Within transition-state theory on ωB97M-V//r2SCAN+rVV10, the reaction O-H* + RuCpEt(CO)2 → O-RuEt(CO)2* + CpH (RuCpEt(CO)2 = dicarbonyl(cyclopentadienyl)(ethyl)ruthenium) at a full inhibitor layer of (dimethylamino)trimethylsilane (bound by SiMe3(NMe2) + H* → SiC3H9* + C2H7N; 0.7 per nm²) on methyl-functionalized amorphous SiO2 (model of SiOCH) with 2.8 Si-CH3/nm² and 1.4 OH/nm² (surface cell area 1.45 nm², p = 10 Pa) (remark: not checked against measurements; one patch of a glass that a learned potential made; the slab may have a lower form; with estimated vibrations) is found to have a Arrhenius activation energy of the reaction from the adsorbed state (250 °C) of 1.90 eV, a log10 of the rate constant of the reaction from the adsorbed state in s⁻¹ (250 °C) of -5.9, a log10 of the reverse rate constant in s⁻¹ (250 °C) of 7.6, a Arrhenius activation energy of desorption of the gaseous product (250 °C) of 0.98 eV, a log10 of the rate constant of desorption of the gaseous product in s⁻¹ (250 °C) of 8.0 and a log10 of the reaction probability per collision (250 °C) of -18.3.